First-principles data

Calculations on TlAg2CdCl8 (P2/m) with r2SCAN+rVV10 yield a Vzz at the Tl nucleus of 11.8 ×10²¹ V/m², a Tl-site field-gradient asymmetry parameter of 0.46, a Vzz at the Ag nucleus of -2.11 ×10²¹ V/m², an Ag-site field-gradient asymmetry parameter of 0.62, a Vzz at the Cd nucleus of -1.72 ×10²¹ V/m² and a Cd-site field-gradient asymmetry parameter of 0.17.
Calculations on ZrPdAg (P63/mmc) with DFT (r2SCAN) yield a Vzz at the Zr nucleus of 3.80 ×10²¹ V/m², a Zr-site field-gradient asymmetry parameter of 0.00, an absolute value of eQV_zz/h at the zirconium nucleus of 16.2 MHz, a highest Zr NQR frequency of 4.85 MHz, a Vzz at the Pd nucleus of 4.84 ×10²¹ V/m² and a Pd-site field-gradient asymmetry parameter of 0.00.